Simulation summary

compound; symmetry; functional; remark; total magnetic moment per atom [μB/atom]
Zn4O3S; I-42m; r²SCAN; -; 0.0
johachidolite (AlCaB3O7); -; r²SCAN; -; 0.0
HgBaO2; P6322; r²SCAN+rVV10; -; 0.0
ScSeS; P-1; r²SCAN; -; 0.0
Sr5O4Te; Cmcm; r²SCAN; -; 0.0
NiTa2O6; Pbcn; r²SCAN+U; -; 0.0
InCuF6; R-3; HSE06+D3; -; 0.0
ordered Zr2W1.5Mo1.5Si; P-6m2; r²SCAN; -; 0.0
Ni4BiSb3; P-6m2; r²SCAN; -; 0.0
ZnTi2Sb3; P42/nmc; r²SCAN; -; 0.2
Hf5CuBa24O36; P-1; r²SCAN0; the magnetic order is undecided; 0.0
Cs10P2Te3; Cmmm; r²SCAN; -; 0.0
Cr3B4; Immm; r²SCAN; -; 0.0
Ca3Li4Si2N6; C2/c; r²SCAN; -; 0.0
W2O3 (ditungsten trioxide); R-3c; r²SCAN+U; -; 0.0
Hf5As4; P63/mcm; r²SCAN; -; 0.0
NbSc2Si2; P4/mbm; r²SCAN; -; 0.0
Rh4Zr3Si4; Immm; r²SCAN; -; 0.0
CdLu2S4; Fd-3m; r²SCAN; -; 0.0
W2Ge; P4/nmm; r²SCAN; -; 0.0
Sn2GeO6; Pbcn; HSE; -; 0.0
Co5Ta4Sb5; I-4; r²SCAN; -; 0.0
Ca4Ir6O19; I23; r²SCAN; -; 0.0
MoGa8In7Ag16Te16Se16; P2; r²SCAN+rVV10; the magnetic order is undecided; 0.0